Simulation summary

| compound | space group | system | functional | remark | engineering shear strain γ at the ideal shear strength [%] |
|---|---|---|---|---|---|
| disilicon dinitride oxide | No. 36 | sinoite structure, axes c < b < a, in shear on (100) along [001], other stresses relaxed | DFT (PBEsol) | not checked against measurements | 30.3 |
| Rh2Si | No. 62 | Co2Si-type structure, axes b < a < c, in shear on (010) along [001], other stresses relaxed | r2SCAN meta-GGA | not checked against measurements; the functionals may not fail in the same way | 28 |